Relaxed structures from a DFT study of these cases:
- bis(1-dimethylamino-2-propoxo)copper adsorbed on a full inhibitor layer of aniline (bound by aniline → C6H6N* + ½ H2; 4.5 per nm²) on bare TiN(100)
- the reaction Cu(dmap)2 → Cu(dmap)* + dmap* (Cu(dmap)2 = bis(1-dimethylamino-2-propoxo)copper) at a full inhibitor layer of aniline (bound by aniline → C6H6N* + ½ H2; 4.5 per nm²) on bare TiN(100)
- the reaction [C6H6N]* + Cu(dmap)2 → dmap* + [C6H6N]Cu(dmap) (Cu(dmap)2 = bis(1-dimethylamino-2-propoxo)copper) at a full inhibitor layer of aniline (bound by aniline → C6H6N* + ½ H2; 4.5 per nm²) on bare TiN(100)
- bis(1-dimethylamino-2-propoxo)copper adsorbed on a full inhibitor layer of aniline (bound by aniline → C6H6N* + ½ H2; 4.5 per nm²), less one molecule per cell, on bare TiN(100)
- the reaction [C6H6N]* + Cu(dmap)2 → dmap* + [C6H6N]Cu(dmap) (Cu(dmap)2 = bis(1-dimethylamino-2-propoxo)copper) at a full inhibitor layer of aniline (bound by aniline → C6H6N* + ½ H2; 4.5 per nm²), less one molecule per cell, on bare TiN(100)
- the reaction Cu(dmap)2 → Cu(dmap)* + dmap* (Cu(dmap)2 = bis(1-dimethylamino-2-propoxo)copper) at a full inhibitor layer of aniline (bound by aniline → C6H6N* + ½ H2; 4.5 per nm²), less one molecule per cell, on bare TiN(100)

They can include metastable forms and reference structures, such as a clean host or a free molecule. Learned potentials proposed many of the starting structures, and made any amorphous part.

A slab (C58CuH72N90O2Ti80, net moment 1 μB), relaxed in r2SCAN+rVV10 with the first 80 atoms held:
303
Lattice="13.3585 0 0 0 13.3585 0 0 0 30" pbc="T T F"
N 0 0 6
N 6.679 0 6
Ti 4.676 0.668 6
Ti 11.355 0.668 6
N 2.672 1.336 6
N 9.351 1.336 6
Ti 0.668 2.004 6
Ti 7.347 2.004 6
N 5.343 2.672 6
N 12.023 2.672 6
Ti 3.34 3.34 6
Ti 10.019 3.34 6
N 1.336 4.008 6
N 8.015 4.008 6
Ti 6.011 4.676 6
Ti 12.691 4.676 6
N 4.008 5.343 6
N 10.687 5.343 6
Ti 2.004 6.011 6
Ti 8.683 6.011 6
N 0 6.679 6
N 6.679 6.679 6
Ti 4.676 7.347 6
Ti 11.355 7.347 6
N 2.672 8.015 6
N 9.351 8.015 6
Ti 0.668 8.683 6
Ti 7.347 8.683 6
N 5.343 9.351 6
N 12.023 9.351 6
Ti 3.34 10.019 6
Ti 10.019 10.019 6
N 1.336 10.687 6
N 8.015 10.687 6
Ti 6.011 11.355 6
Ti 12.691 11.355 6
N 4.008 12.023 6
N 10.687 12.023 6
Ti 2.004 12.691 6
Ti 8.683 12.691 6
Ti 0 0 8.112
Ti 6.679 0 8.112
N 4.676 0.668 8.112
N 11.355 0.668 8.112
Ti 2.672 1.336 8.112
Ti 9.351 1.336 8.112
N 0.668 2.004 8.112
N 7.347 2.004 8.112
Ti 5.343 2.672 8.112
Ti 12.023 2.672 8.112
N 3.34 3.34 8.112
N 10.019 3.34 8.112
Ti 1.336 4.008 8.112
Ti 8.015 4.008 8.112
N 6.011 4.676 8.112
N 12.691 4.676 8.112
Ti 4.008 5.343 8.112
Ti 10.687 5.343 8.112
N 2.004 6.011 8.112
N 8.683 6.011 8.112
Ti 0 6.679 8.112
Ti 6.679 6.679 8.112
N 4.676 7.347 8.112
N 11.355 7.347 8.112
Ti 2.672 8.015 8.112
Ti 9.351 8.015 8.112
N 0.668 8.683 8.112
N 7.347 8.683 8.112
Ti 5.343 9.351 8.112
Ti 12.023 9.351 8.112
N 3.34 10.019 8.112
N 10.019 10.019 8.112
Ti 1.336 10.687 8.112
Ti 8.015 10.687 8.112
N 6.011 11.355 8.112
N 12.691 11.355 8.112
Ti 4.008 12.023 8.112
Ti 10.687 12.023 8.112
N 2.004 12.691 8.112
N 8.683 12.691 8.112
Ti 4.701 0.651 10.223
Ti 11.379 0.651 10.222
N 2.679 1.329 10.236
N 9.358 1.328 10.238
Ti 0.67 2.003 10.23
Ti 7.349 2.001 10.232
N 5.338 2.678 10.242
N 12.017 2.679 10.242
Ti 3.311 3.355 10.222
Ti 9.99 3.354 10.223
Ti 6.057 4.687 10.23
Ti 12.735 4.688 10.23
N 4.007 5.343 10.249
N 10.686 5.343 10.248
Ti 1.96 6.005 10.221
Ti 8.64 6.003 10.221
Ti 4.7 7.33 10.222
Ti 11.379 7.33 10.221
N 2.678 8.008 10.237
N 9.358 8.008 10.238
Ti 0.669 8.681 10.231
Ti 7.349 8.682 10.231
N 5.338 9.358 10.242
N 12.017 9.358 10.242
Ti 3.312 10.034 10.222
Ti 9.99 10.034 10.223
Ti 6.057 11.366 10.231
Ti 12.735 11.366 10.229
N 4.008 12.022 10.248
N 10.687 12.022 10.249
Ti 1.962 12.684 10.22
Ti 8.64 12.682 10.223
N 6.677 0.006 10.26
N 13.356 0.007 10.257
N 1.338 4.002 10.254
N 8.017 4 10.255
N 6.677 6.686 10.259
N 13.356 6.686 10.259
N 1.338 10.68 10.253
N 8.018 10.68 10.257
Ti 2.662 1.341 12.225
Ti 9.343 1.341 12.225
Ti 5.352 2.662 12.224
Ti 12.032 2.663 12.224
Ti 4.003 5.346 12.238
Ti 10.68 5.344 12.236
Ti 2.661 8.02 12.224
Ti 9.344 8.018 12.224
Ti 5.351 9.343 12.224
Ti 12.03 9.343 12.224
Ti 4.002 12.025 12.238
Ti 10.682 12.025 12.24
N 4.648 0.668 12.329
N 11.327 0.668 12.329
N 0.672 2.007 12.327
N 7.35 2.004 12.335
N 3.362 3.334 12.33
N 10.04 3.331 12.335
N 6.005 4.679 12.343
N 12.685 4.68 12.342
N 2.014 6.018 12.325
N 8.694 6.016 12.325
N 4.646 7.348 12.329
N 11.325 7.347 12.326
N 0.669 8.685 12.334
N 7.351 8.683 12.331
N 3.361 10.011 12.331
N 10.041 10.01 12.337
N 6.007 11.357 12.345
N 12.685 11.358 12.34
N 2.016 12.697 12.321
N 8.695 12.693 12.328
Ti 1.37 4.006 12.53
Ti 8.048 4.003 12.535
Ti 6.651 6.671 12.523
Ti 13.326 6.672 12.532
Ti 1.37 10.685 12.525
Ti 8.052 10.676 12.541
Ti 6.652 13.344 12.531
Ti 13.333 13.35 12.515
H 2.958 1.806 14.376
H 9.527 1.756 14.439
H 2.879 8.468 14.401
N 6.593 0.155 14.502
N 13.288 0.184 14.486
N 1.445 4.033 14.493
N 8.116 4.05 14.498
N 13.254 6.846 14.501
N 6.595 6.862 14.496
H 9.588 8.427 14.454
N 1.446 10.744 14.488
N 8.121 10.696 14.508
H 5.145 4.607 14.617
H 11.762 4.609 14.594
H 5.181 11.234 14.631
H 11.864 11.275 14.616
H 0.494 0.985 14.765
H 7.148 0.962 14.785
H 1.033 4.899 14.836
H 7.731 4.939 14.817
H 0.465 7.641 14.79
H 7.157 7.664 14.777
H 1.066 11.633 14.811
H 7.716 11.574 14.83
C 2.533 2.032 15.353
C 9.139 2.04 15.415
C 2.484 8.732 15.38
C 9.199 8.711 15.431
C 1.797 3.219 15.536
C 11.891 5.11 15.549
C 1.786 9.947 15.545
C 11.9 11.84 15.543
C 8.444 3.256 15.564
C 5.214 5.151 15.555
C 5.956 6.349 15.602
C 12.653 6.294 15.611
C 8.47 9.91 15.574
C 5.239 11.783 15.566
C 5.963 12.992 15.61
C 12.631 13.044 15.586
H 3.429 0.296 16.225
H 9.978 0.301 16.335
H 3.313 6.974 16.278
C 2.871 1.204 16.413
H 10.104 7.01 16.365
C 9.454 1.235 16.499
C 2.797 7.911 16.452
C 9.547 7.926 16.521
H 10.859 3.583 16.631
H 10.817 10.363 16.643
H 4.154 3.654 16.651
C 11.403 4.515 16.704
C 4.676 4.599 16.709
H 4.181 10.285 16.663
C 4.694 11.236 16.72
C 11.332 11.312 16.694
C 12.73 0.347 16.828
C 6.073 0.28 16.858
H 6.602 1.224 16.912
H 13.272 1.284 16.879
C 1.446 3.549 16.865
C 8.111 3.639 16.883
C 12.851 6.872 16.883
C 6.086 6.984 16.855
H 6.635 7.918 16.913
C 1.473 10.325 16.87
C 8.129 10.289 16.893
H 0.896 4.467 17.047
H 7.595 4.58 17.038
H 0.056 7.795 16.952
H 7.585 11.215 17.046
H 0.974 11.275 17.037
C 2.513 1.55 17.71
C 2.454 8.295 17.742
C 9.109 1.629 17.786
C 9.199 8.321 17.808
C 1.805 2.732 17.922
C 4.829 5.229 17.94
C 1.817 9.519 17.939
C 4.818 11.883 17.946
C 11.443 11.976 17.911
C 8.446 2.843 17.964
C 11.642 5.081 17.952
C 12.372 6.265 18.031
C 5.536 6.429 17.997
C 8.494 9.512 17.979
C 5.513 13.09 18
C 12.147 13.176 17.965
H 2.791 0.913 18.537
H 9.356 0.999 18.631
H 2.661 7.642 18.578
H 9.476 7.706 18.656
H 11.275 4.593 18.848
H 4.41 4.783 18.834
H 4.373 11.456 18.838
H 10.984 11.558 18.798
H 5.614 0.261 18.941
H 12.244 0.355 18.904
H 1.518 3.017 18.928
H 5.668 6.941 18.945
H 8.176 3.173 18.961
H 12.6 6.706 18.996
H 8.216 9.842 18.975
H 1.598 9.853 18.95
H 12.419 9.225 19.388
H 1.639 5.222 19.734
H 13.351 11.239 19.818
H 1.772 12.798 19.766
H 4.27 8.862 19.912
H 3.404 6.785 20.2
C 12.052 9.166 20.413
H 11.059 9.635 20.461
H 11.985 8.121 20.708
C 1.575 5.022 20.807
C 1.613 13.022 20.823
H 0.87 0.462 20.905
C 13.233 11.24 20.904
H 0.573 4.647 21.023
C 4.445 8.925 20.986
H 2.301 4.245 21.068
H 12.364 11.871 21.149
H 2.554 0.018 21.247
O 0.891 7.278 21.208
H 5.42 8.476 21.221
C 3.241 6.818 21.28
N 12.99 9.844 21.313
H 4.431 9.973 21.28
Cu 1.511 9.026 21.355
O 2.155 10.773 21.435
C 1.171 11.752 21.536
C 1.824 6.313 21.574
N 3.369 8.228 21.699
H 4.017 6.201 21.758
H 0.973 12.005 22.598
H 1.753 6.087 22.657
C 12.505 9.755 22.696
H 11.525 10.241 22.794
H 12.419 8.704 22.97
C 3.572 8.346 23.148
H 4.532 7.901 23.441
H 3.56 9.402 23.416
H 13.211 10.244 23.366
H 2.769 7.832 23.675

A slab (C58CuH72N90O2Ti80, net moment 1 μB), relaxed in r2SCAN+rVV10 with the first 80 atoms held:
303
Lattice="13.3585 0 0 0 13.3585 0 0 0 30" pbc="T T F"
N 0 0 6
N 6.679 0 6
Ti 4.676 0.668 6
Ti 11.355 0.668 6
N 2.672 1.336 6
N 9.351 1.336 6
Ti 0.668 2.004 6
Ti 7.347 2.004 6
N 5.343 2.672 6
N 12.023 2.672 6
Ti 3.34 3.34 6
Ti 10.019 3.34 6
N 1.336 4.008 6
N 8.015 4.008 6
Ti 6.011 4.676 6
Ti 12.691 4.676 6
N 4.008 5.343 6
N 10.687 5.343 6
Ti 2.004 6.011 6
Ti 8.683 6.011 6
N 0 6.679 6
N 6.679 6.679 6
Ti 4.676 7.347 6
Ti 11.355 7.347 6
N 2.672 8.015 6
N 9.351 8.015 6
Ti 0.668 8.683 6
Ti 7.347 8.683 6
N 5.343 9.351 6
N 12.023 9.351 6
Ti 3.34 10.019 6
Ti 10.019 10.019 6
N 1.336 10.687 6
N 8.015 10.687 6
Ti 6.011 11.355 6
Ti 12.691 11.355 6
N 4.008 12.023 6
N 10.687 12.023 6
Ti 2.004 12.691 6
Ti 8.683 12.691 6
Ti 0 0 8.112
Ti 6.679 0 8.112
N 4.676 0.668 8.112
N 11.355 0.668 8.112
Ti 2.672 1.336 8.112
Ti 9.351 1.336 8.112
N 0.668 2.004 8.112
N 7.347 2.004 8.112
Ti 5.343 2.672 8.112
Ti 12.023 2.672 8.112
N 3.34 3.34 8.112
N 10.019 3.34 8.112
Ti 1.336 4.008 8.112
Ti 8.015 4.008 8.112
N 6.011 4.676 8.112
N 12.691 4.676 8.112
Ti 4.008 5.343 8.112
Ti 10.687 5.343 8.112
N 2.004 6.011 8.112
N 8.683 6.011 8.112
Ti 0 6.679 8.112
Ti 6.679 6.679 8.112
N 4.676 7.347 8.112
N 11.355 7.347 8.112
Ti 2.672 8.015 8.112
Ti 9.351 8.015 8.112
N 0.668 8.683 8.112
N 7.347 8.683 8.112
Ti 5.343 9.351 8.112
Ti 12.023 9.351 8.112
N 3.34 10.019 8.112
N 10.019 10.019 8.112
Ti 1.336 10.687 8.112
Ti 8.015 10.687 8.112
N 6.011 11.355 8.112
N 12.691 11.355 8.112
Ti 4.008 12.023 8.112
Ti 10.687 12.023 8.112
N 2.004 12.691 8.112
N 8.683 12.691 8.112
Ti 4.701 0.651 10.223
Ti 11.379 0.651 10.224
N 2.679 1.33 10.237
N 9.357 1.329 10.24
Ti 0.67 2.004 10.231
Ti 7.35 2.002 10.235
N 5.338 2.678 10.242
N 12.017 2.678 10.243
Ti 3.311 3.355 10.224
Ti 9.99 3.354 10.225
Ti 6.056 4.687 10.231
Ti 12.735 4.688 10.231
N 10.686 5.343 10.25
Ti 1.96 6.006 10.223
Ti 8.64 6.004 10.223
Ti 4.7 7.331 10.224
Ti 11.38 7.331 10.222
N 2.678 8.009 10.238
N 9.357 8.009 10.239
Ti 0.67 8.681 10.234
Ti 7.349 8.682 10.233
N 5.338 9.358 10.242
N 12.017 9.357 10.243
Ti 3.311 10.034 10.225
Ti 9.989 10.035 10.225
Ti 6.057 11.366 10.232
Ti 12.735 11.366 10.23
Ti 1.962 12.684 10.222
Ti 8.64 12.683 10.224
N 6.678 0.006 10.26
N 13.357 0.006 10.258
N 1.338 4.002 10.254
N 8.017 4.001 10.255
N 4.007 5.344 10.25
N 6.677 6.686 10.259
N 13.356 6.685 10.26
N 1.338 10.681 10.255
N 8.018 10.681 10.257
N 4.008 12.022 10.25
N 10.687 12.023 10.251
Ti 2.662 1.342 12.225
Ti 9.342 1.342 12.227
Ti 5.353 2.663 12.224
Ti 12.033 2.663 12.225
Ti 4.003 5.347 12.239
Ti 10.68 5.345 12.239
Ti 2.66 8.021 12.226
Ti 9.343 8.02 12.226
Ti 5.353 9.342 12.224
Ti 12.032 9.342 12.224
Ti 4.002 12.025 12.239
Ti 10.682 12.025 12.242
N 4.647 0.669 12.327
N 11.327 0.669 12.33
N 0.672 2.007 12.325
N 7.349 2.005 12.334
N 3.361 3.334 12.332
N 10.04 3.331 12.335
N 6.005 4.679 12.341
N 12.685 4.679 12.341
N 2.014 6.017 12.325
N 8.694 6.016 12.324
N 4.646 7.349 12.328
N 11.324 7.348 12.326
N 0.669 8.685 12.333
N 7.351 8.684 12.331
N 3.361 10.012 12.333
N 10.04 10.011 12.338
N 6.007 11.357 12.343
N 12.685 11.358 12.34
N 2.016 12.696 12.322
N 8.695 12.694 12.328
Ti 1.37 4.005 12.532
Ti 8.048 4.004 12.533
Ti 6.65 6.669 12.519
Ti 13.325 6.668 12.528
Ti 1.369 10.685 12.53
Ti 8.051 10.678 12.54
Ti 6.65 13.344 12.527
Ti 13.333 13.348 12.511
H 2.945 1.791 14.385
H 9.531 1.759 14.435
H 2.893 8.47 14.384
N 6.582 0.153 14.498
N 13.291 0.183 14.479
N 1.438 4.026 14.496
N 8.112 4.05 14.496
N 13.253 6.842 14.495
N 6.592 6.856 14.492
H 9.591 8.436 14.451
N 1.434 10.727 14.497
N 8.114 10.698 14.507
H 5.133 4.601 14.61
H 11.755 4.606 14.596
H 5.15 11.238 14.61
H 11.846 11.284 14.612
H 0.504 0.978 14.759
H 7.137 0.957 14.786
H 1.024 4.891 14.837
H 7.726 4.937 14.816
H 0.467 7.635 14.784
H 7.153 7.657 14.774
H 1.046 11.608 14.829
H 7.705 11.573 14.831
C 2.525 2.025 15.362
C 9.134 2.037 15.41
C 2.487 8.713 15.365
C 9.191 8.711 15.427
C 1.793 3.216 15.541
C 5.211 5.143 15.549
C 11.877 5.118 15.547
C 1.78 9.919 15.545
C 11.882 11.855 15.535
C 8.437 3.253 15.56
C 5.957 6.337 15.597
C 12.641 6.3 15.605
C 8.459 9.908 15.572
C 5.22 11.778 15.551
C 5.951 12.981 15.603
C 12.627 13.05 15.578
H 3.413 0.287 16.238
H 3.336 6.952 16.239
H 9.969 0.295 16.326
C 2.862 1.199 16.425
H 10.091 7.006 16.357
C 2.81 7.88 16.426
C 9.444 1.228 16.492
C 9.534 7.921 16.516
H 4.151 3.645 16.646
H 10.835 3.602 16.636
H 4.171 10.268 16.64
H 10.771 10.399 16.637
C 11.379 4.534 16.705
C 4.677 4.588 16.704
C 4.686 11.217 16.704
C 11.299 11.342 16.685
C 12.729 0.358 16.817
C 6.072 0.256 16.857
H 6.605 1.197 16.917
H 13.285 1.286 16.867
C 1.447 3.554 16.869
C 8.098 3.63 16.879
C 12.828 6.892 16.872
C 6.092 6.97 16.851
H 0.034 7.815 16.937
H 6.643 7.902 16.909
C 1.466 10.278 16.877
C 8.11 10.281 16.89
H 0.902 4.475 17.049
H 7.583 4.571 17.037
H 7.566 11.207 17.044
H 0.958 11.221 17.056
C 2.511 1.554 17.722
C 2.475 8.25 17.722
C 9.095 1.618 17.78
C 9.18 8.311 17.803
C 1.809 2.741 17.93
C 11.606 5.114 17.949
C 4.837 5.215 17.936
C 1.826 9.464 17.938
C 4.829 11.846 17.937
C 11.407 12.013 17.898
C 8.429 2.83 17.959
C 12.335 6.3 18.023
C 5.547 6.413 17.994
C 8.471 9.5 17.975
C 5.525 13.052 17.998
C 12.131 13.202 17.953
H 2.713 7.592 18.546
H 2.785 0.918 18.552
H 9.339 0.984 18.623
H 9.452 7.692 18.649
H 11.231 4.637 18.847
H 4.422 4.767 18.831
H 4.401 11.402 18.829
H 10.932 11.61 18.783
H 5.64 0.21 18.945
H 12.229 0.384 18.889
H 1.531 3.033 18.935
H 5.685 6.922 18.943
H 8.156 3.158 18.957
H 12.55 6.75 18.988
H 1.616 9.786 18.955
H 8.186 9.825 18.971
H 12.207 9.248 19.307
H 13.313 11.163 19.718
H 1.904 12.533 19.69
H 0.923 5.011 19.874
H 3.999 8.43 20.105
H 2.819 6.466 20.307
C 11.801 9.243 20.319
H 10.849 9.794 20.32
H 11.636 8.213 20.632
H 1.044 0.316 20.748
C 1.714 12.809 20.731
C 13.159 11.212 20.799
C 0.837 4.851 20.951
H 12.351 11.936 20.993
H 1.48 4.015 21.245
H 13.16 4.587 21.172
C 4.116 8.46 21.188
N 12.761 9.861 21.239
H 2.662 13.091 21.192
O 0.379 7.179 21.288
C 2.668 6.497 21.39
Cu 1.182 8.861 21.385
O 2.003 10.536 21.429
H 5.019 7.901 21.471
H 4.203 9.501 21.494
C 1.121 11.611 21.463
C 1.209 6.134 21.682
N 2.929 7.884 21.828
H 3.382 5.801 21.859
H 0.913 11.918 22.509
C 12.214 9.867 22.602
H 11.285 10.453 22.644
H 1.112 5.942 22.771
H 12.011 8.838 22.899
C 3.061 7.978 23.288
H 12.94 10.303 23.288
H 3.938 7.413 23.636
H 3.172 9.028 23.558
H 2.169 7.577 23.767

A slab (C52CuH66N89O2Ti80, net moment 1 μB), relaxed in r2SCAN+rVV10 with the first 80 atoms held:
290
Lattice="13.3585 0 0 0 13.3585 0 0 0 30" pbc="T T F"
N 0 0 6
N 6.679 0 6
Ti 4.676 0.668 6
Ti 11.355 0.668 6
N 2.672 1.336 6
N 9.351 1.336 6
Ti 0.668 2.004 6
Ti 7.347 2.004 6
N 5.343 2.672 6
N 12.023 2.672 6
Ti 3.34 3.34 6
Ti 10.019 3.34 6
N 1.336 4.008 6
N 8.015 4.008 6
Ti 6.011 4.676 6
Ti 12.691 4.676 6
N 4.008 5.343 6
N 10.687 5.343 6
Ti 2.004 6.011 6
Ti 8.683 6.011 6
N 0 6.679 6
N 6.679 6.679 6
Ti 4.676 7.347 6
Ti 11.355 7.347 6
N 2.672 8.015 6
N 9.351 8.015 6
Ti 0.668 8.683 6
Ti 7.347 8.683 6
N 5.343 9.351 6
N 12.023 9.351 6
Ti 3.34 10.019 6
Ti 10.019 10.019 6
N 1.336 10.687 6
N 8.015 10.687 6
Ti 6.011 11.355 6
Ti 12.691 11.355 6
N 4.008 12.023 6
N 10.687 12.023 6
Ti 2.004 12.691 6
Ti 8.683 12.691 6
Ti 0 0 8.112
Ti 6.679 0 8.112
N 4.676 0.668 8.112
N 11.355 0.668 8.112
Ti 2.672 1.336 8.112
Ti 9.351 1.336 8.112
N 0.668 2.004 8.112
N 7.347 2.004 8.112
Ti 5.343 2.672 8.112
Ti 12.023 2.672 8.112
N 3.34 3.34 8.112
N 10.019 3.34 8.112
Ti 1.336 4.008 8.112
Ti 8.015 4.008 8.112
N 6.011 4.676 8.112
N 12.691 4.676 8.112
Ti 4.008 5.343 8.112
Ti 10.687 5.343 8.112
N 2.004 6.011 8.112
N 8.683 6.011 8.112
Ti 0 6.679 8.112
Ti 6.679 6.679 8.112
N 4.676 7.347 8.112
N 11.355 7.347 8.112
Ti 2.672 8.015 8.112
Ti 9.351 8.015 8.112
N 0.668 8.683 8.112
N 7.347 8.683 8.112
Ti 5.343 9.351 8.112
Ti 12.023 9.351 8.112
N 3.34 10.019 8.112
N 10.019 10.019 8.112
Ti 1.336 10.687 8.112
Ti 8.015 10.687 8.112
N 6.011 11.355 8.112
N 12.691 11.355 8.112
Ti 4.008 12.023 8.112
Ti 10.687 12.023 8.112
N 2.004 12.691 8.112
N 8.683 12.691 8.112
N 13.355 0.006 10.243
Ti 4.686 0.656 10.229
Ti 11.344 0.666 10.234
N 2.677 1.332 10.247
N 9.351 1.331 10.238
Ti 0.686 2.026 10.214
Ti 7.36 1.991 10.234
N 5.343 2.678 10.242
N 12.019 2.679 10.241
Ti 3.317 3.345 10.226
Ti 9.988 3.356 10.225
Ti 6.056 4.692 10.23
Ti 12.725 4.688 10.222
N 4.011 5.345 10.246
N 10.688 5.344 10.245
Ti 1.967 6.012 10.227
Ti 8.648 6.006 10.223
Ti 4.702 7.337 10.225
Ti 11.386 7.331 10.222
N 2.681 8.009 10.246
N 9.359 8.01 10.238
Ti 0.675 8.676 10.222
Ti 7.347 8.677 10.232
N 5.337 9.359 10.241
N 12.015 9.353 10.237
Ti 3.307 10.032 10.235
Ti 9.981 10.038 10.22
Ti 12.729 11.34 10.217
Ti 6.053 11.365 10.234
N 10.687 12.023 10.244
Ti 1.994 12.685 10.226
Ti 8.644 12.686 10.221
N 6.672 0.005 10.26
N 1.34 4.013 10.252
N 8.017 4 10.258
N 0.001 6.683 10.256
N 6.681 6.685 10.262
N 1.337 10.683 10.254
N 8.015 10.682 10.254
N 4.013 12.02 10.251
Ti 5.351 2.661 12.222
Ti 12.042 2.659 12.225
Ti 10.694 5.335 12.249
Ti 4.015 5.351 12.235
Ti 9.351 8.022 12.216
Ti 5.357 9.345 12.224
Ti 12.034 9.358 12.223
Ti 10.687 12.03 12.229
Ti 13.352 13.347 12.238
N 4.644 0.671 12.33
Ti 9.346 1.333 12.261
Ti 2.645 1.355 12.283
N 0.655 1.998 12.288
N 7.343 1.991 12.313
N 3.365 3.346 12.339
N 10.04 3.343 12.317
N 6.016 4.679 12.348
N 12.674 4.677 12.324
N 8.705 6.016 12.33
N 4.66 7.352 12.34
N 11.343 7.364 12.327
Ti 2.662 8.018 12.251
N 0.668 8.67 12.296
N 7.357 8.68 12.332
N 10.033 10.019 12.342
N 6.009 11.352 12.341
Ti 3.987 12.031 12.252
N 1.999 12.693 12.336
N 8.692 12.699 12.323
N 11.36 0.668 12.383
N 2.017 6.022 12.352
N 3.35 10.025 12.352
N 12.675 11.364 12.351
Ti 1.377 4.037 12.47
Ti 8.039 3.999 12.503
Ti 6.666 6.672 12.526
Ti 13.323 6.692 12.519
Ti 1.341 10.679 12.498
Ti 6.652 13.341 12.514
Ti 8.053 10.677 12.553
H 10 1.967 14.186
H 10.606 6.324 14.333
H 3.22 8.858 14.38
N 6.488 0.113 14.49
N 8.048 3.816 14.479
N 1.292 3.892 14.463
H 4.901 4.827 14.504
N 13.271 6.676 14.504
N 6.693 6.83 14.517
N 1.123 10.514 14.467
N 8.075 10.768 14.507
H 3.085 1.944 14.619
H 10.017 8.9 14.672
H 7.518 11.594 14.743
H 7.004 0.934 14.801
H 0.615 4.569 14.805
H 7.32 7.572 14.821
H 0.382 11.118 14.809
H 5.267 11.096 14.75
C 2.078 1.659 14.931
H 7.454 4.508 14.928
H 0.808 6.934 14.915
C 9.336 1.825 15.038
C 1.09 2.667 15.032
C 11.068 5.919 15.232
C 2.576 8.731 15.249
H 2.602 12.972 15.304
C 1.831 0.368 15.387
C 8.432 2.86 15.375
C 1.492 9.618 15.429
C 5.17 5.192 15.491
C 12.439 6.152 15.463
C 4.985 11.83 15.5
C 5.57 13.113 15.457
C 6.12 6.229 15.611
C 9.634 9.254 15.627
C 8.625 10.238 15.649
H 10.264 13.337 15.596
C 13.228 2.333 15.657
H 12.467 3.102 15.777
C 9.599 0.776 15.913
C 0.612 0.052 15.979
H 9.185 5.321 16.027
C 13.008 1.051 16.131
H 3.834 7.226 16.103
C 10.242 5.416 16.228
C 2.98 7.869 16.264
H 0.45 12.426 16.397
C 5.233 0.653 16.489
H 5.649 1.654 16.464
H 3.872 3.803 16.462
H 12.075 0.831 16.636
C 4.606 4.59 16.607
H 3.792 10.442 16.61
C 4.183 11.45 16.575
C 7.934 2.856 16.698
C 12.934 5.814 16.743
C 0.815 9.557 16.668
H 10.996 8.049 16.754
C 10.204 8.786 16.804
H 13.309 10.196 16.827
H 0.627 5.979 16.949
C 6.476 6.623 16.922
C 8.194 10.695 16.914
H 7.279 3.663 17.012
H 7.203 7.421 17.048
H 7.408 11.443 16.954
C 9.044 0.758 17.184
C 4.421 0.269 17.54
C 10.749 5.082 17.476
C 2.323 7.855 17.487
C 8.245 1.833 17.575
C 3.894 12.338 17.603
C 12.105 5.292 17.72
C 1.232 8.705 17.674
H 1.923 1.794 17.838
C 4.975 4.983 17.89
H 9.244 13.296 17.861
C 5.913 6.009 18.028
C 9.774 9.257 18.04
H 1.033 3.302 18.125
C 8.759 10.211 18.081
H 10.097 4.684 18.243
H 4.206 0.994 18.324
H 2.655 7.191 18.275
H 3.27 12.043 18.44
C 1.841 2.659 18.495
H 2.783 3.204 18.49
H 7.831 1.86 18.577
H 0.692 8.696 18.614
H 1.233 13.208 18.574
H 12.524 5.049 18.691
H 4.57 4.484 18.764
H 6.214 6.333 19.018
H 10.225 8.887 18.952
H 8.407 10.589 19.035
H 12.33 12.4 19.137
H 12.978 1.624 19.236
H 0.206 11.215 19.603
C 0.916 13.24 19.634
C 13.171 12.211 19.812
C 0.411 1.293 19.925
H 6.079 1.483 19.863
N 1.564 2.222 19.87
H 5.559 12.719 19.969
H 6.646 3.869 20.071
O 4.361 2.5 20.389
H 0.528 3.997 20.395
O 1.995 12.973 20.48
Cu 3.127 1.096 20.565
H 4.297 11.67 20.628
C 5.648 2.07 20.701
C 1.385 3.396 20.728
H 2.293 3.996 20.691
H 12.805 12.222 20.842
H 0.021 1.308 20.947
C 5.107 12.349 20.888
C 6.574 3.247 20.964
H 7.581 2.916 21.234
H 5.868 11.817 21.476
N 4.554 0.107 21.664
H 1.213 3.075 21.756
H 6.174 3.859 21.776
C 5.57 1.151 21.92
H 6.535 0.692 22.18
H 3.155 12.259 22.629
H 5.224 1.749 22.767
C 3.952 12.951 22.897
H 3.527 0.419 23.466
H 4.702 12.439 23.515
